crystal & case & theory & remark & length of the new P-O bond in the product [Å] \\
\hline
non-crystalline HfO$_2$ with 6.7 surface OH groups per square nanometer & reaction O-H* + PH3 → O-PH2* + H2, surface cell area 1.19 nm² & r2SCAN+rVV10 & one patch of a glass that a learned potential made & 1.60 \\